formula; symmetry; case; method; remark; result
Cd2Be3S3Se2; Imm2, No. 44; -; PET-OMAD-S (machine-learned potential); -; E_f -0.8 eV/atom
Ta4RuCo; I422, No. 97; -; SG4; -; average DOS within approximately ±0.2 eV of the Fermi level 0.924 states/eV per atom
HfPt2Se5Te; Cm, No. 8; -; MN12-SX; -; theoretical smallest valence-to-conduction band gap at the same k-point 1.429 eV
Cu2CdO4; I41/amd, No. 141; -; GGA-PBEsol; doubtful; total (electronic + ionic) dielectric constant 15
YC3O6H3; R3m, No. 160; -; DD-RSH-CAM; -; theoretical bandgap energy 8.4 eV
Mg2CuInS4; I-42m, No. 121; -; PET-MAD-S 1.6 (machine-learned potential); -; "frequency of the lowest Γ-point optical mode (negative values denote imaginary frequencies) 84.08 cm^-1; lattice thermal conductivity at 300 K, averaged over x, y and z 8.030 W/(m K); basal-plane (⊥ c) lattice thermal conductivity at T = 300 K 8.647 W/(m K); κL along the c axis at 300 K 6.798 W/(m K); mean κ_lat of the monoisotopic crystal at T = 300 K 8.098 W/(m K)"
Y2MgAl; P4/mmm, No. 123; lattice parameters set to Y2ZnAl values; HSE; -; theoretical bandgap energy 0.0 eV
Be3CdS4; P-43m; -; PET-OMat-S (machine-learned potential); -; "lattice thermal conductivity at 300 K, averaged over x, y and z 14.93 W/(m K); mean κ_lat of the monoisotopic crystal at T = 300 K 15.39 W/(m K)"